DFT (PBEsol) predicts that PbSiBi2 (R3m) has a ΔEf of 0.38 eV atom⁻¹.
DFT-LDA gives CdHgCl2Br2 (P21/m) (P21/m order with 0% unlike pairs) (remark: doubtful: it includes the strain energy of another functional's geometry) a ΔEf of -0.94 eV atom⁻¹.
SevenNet-l3i5 (machine-learned potential) predicts that AuNiCd2Pb2 (F222, No. 22) has a ΔEf of -0.01 eV atom⁻¹.
DFT (PBEsol) predicts that ordered Ga0.5Al0.5As0.5Sb0.5 (C2/m, No. 12) has a ΔEf of 0.00 eV atom⁻¹.
PET-OMat-S (machine-learned potential) gives Pd5Mg3 (Pbam, No. 55) a ΔEf of -0.64 eV atom⁻¹.
MACE-MPA-0 (machine-learned potential) predicts that InB5As2Sb4 (P3m1, No. 156) has a ΔEf of 0.31 eV atom⁻¹.
MACE-MPA-0+D3(BJ) (machine-learned potential) gives KLaAu4O8 (I-4) a ΔEf of -1.13 eV atom⁻¹.
SevenNet-0 (machine-learned potential) predicts that Rb2Al2SO3 (R-3m, No. 166) has a ΔEf of -2.24 eV atom⁻¹.
DFT (PBEsol) gives Ru4Rh2CoIrAl8 (Cmmm, No. 65) a ΔEf of -0.81 eV atom⁻¹.
rev-vdW-DF2 gives Pb2Sc2Se5 (P-3m1, No. 164) a ΔEf of -1.14 eV atom⁻¹.
rev-vdW-DF2 predicts that ordered Al0.5Ga0.5N (P3m1, No. 156) has a ΔEf of -0.83 eV atom⁻¹.
DFT (PBEsol) gives ordered Hf0.25Zr0.5Ti0.25O2 (C2/m, No. 12) a ΔEf of -3.40 eV atom⁻¹.
PET-OMat-S (machine-learned potential) gives CaCo2As2 (I4/mmm, No. 139) a ΔEf of -0.60 eV atom⁻¹.
PET-OMAD-S (machine-learned potential) gives ordered Sn0.5Si1.5GeC (Cmm2, No. 35) a ΔEf of 0.36 eV atom⁻¹.
PET-MAD-S 1.6 (machine-learned potential) predicts that Si2CGe (P3m1, No. 156) (remark: doubtful: it includes the strain energy of another functional's geometry) has a ΔEf of 0.28 eV atom⁻¹.
DFT (PBEsol) gives Y4Te2Se (R-3m, No. 166) a ΔEf of -1.28 eV atom⁻¹.